double perovskite Cs2NaBiF6(110), terminated by half a layer of F, with Cs2NaBiF2 beneath, from the bulk band edges by hybrid DFT (HSE06) → electron affinity 1.1 eV